DFT results

evGW0@r2SCAN gives Sr2Pb4O4BrCl3 (P1) (-3% biaxial strain in the (001) plane) a theoretical band gap of 3.30 eV.